Computed values

crystal & symmetry & case & functional & remark & result \\
\hline
H-covered diamond(110) & - & neutral N atom on C's site, 1.07 nm² cell & r2SCAN+rVV10 & a carrier lies partly on the slab's underside; its electronic state is in doubt; the deep dopant isn't neutral, so it depends on that reference & N Bader charge, top atomic layer -1.00 e; Bader charge of N in the first subsurface layer -0.92 e; QTAIM charge of the N atom in the third atomic layer -0.90 e; net atomic charge of N from Bader analysis, fourth atomic layer -0.90 e; q$_{Bader}$(N), fifth atomic layer -0.90 e \\
MgZn$_{7}$Se$_{8}$ & F$\bar{4}$3m, #216 & $\mathrm{N_{Se}}$ defect, ordered-alloy host, Wyckoff position 16e, coordinated by 3 Zn and 1 Mg (mean bond length 2.47 Å) & DFT-r2SCAN & - & net atomic charge of N from Bader analysis, defect charge state -1 -1.67 e \\
cubic scandium oxide & - & $\mathrm{N_{i}}$ defect & DFT-r2SCAN & this charge state isn't settled & net atomic charge of N from Bader analysis, defect charge state +1 -0.24 e \\
zinc-blende ZnS & F-43m & N on S's site & DFT-r2SCAN & - & net atomic charge of N from Bader analysis, defect charge state -1 -1.49 e \\
Mg$_{3}$CdTe$_{4}$ & P$\bar{4}$3m, #215 & $\mathrm{N_{i}}$ defect, ordered alloy & r2SCAN+rVV10 & - & net atomic charge of N from Bader analysis, defect charge state +1 -1.43 e; net atomic charge of N from Bader analysis, defect charge state 0 -1.46 e; net atomic charge of N from Bader analysis, defect charge state -1 -1.92 e; net atomic charge of N from Bader analysis, defect charge state -3 -2.11 e \\
Zn$_{4}$SeS$_{3}$ & P$\bar{4}$3m, #215 & $\mathrm{N_{Se}}$ defect, ordered alloy & DFT-r2SCAN & - & net atomic charge of N from Bader analysis, defect charge state -1 -1.49 e \\